Simulation summary

When substitutional Se adjacent to an O interstitial in Si (charge 0, Cs symmetry, local vibrational mode: the highest of 2, an asymmetric Si-O-Si stretch) is calculated with PBEsol at r²SCAN's lattice, the harmonic vibrational frequency (64-site supercell, single k-point) is 1064 cm⁻¹.
When a gain peak (mostly the O-H stretch of hydrogen-bonded OH bonded to Si; the higher in wavenumber of 2 such) in the infrared difference spectrum (after less before, reacting groups only, field normal to the surface, 20 cm-1 line width) of the step O-H* + HfCp(NMe2)3 → O-Hf(C5H5)(NMe2)2* + HNMe2 on α-cristobalite SiO2(101) with 4.9 single silanols per nm² (1.6 nm² cell) is calculated with r²SCAN+rVV10 (remark: such values missed their lab check in r2SCAN+rVV10; the product may have lower forms), the harmonic frequency is 3538 cm⁻¹.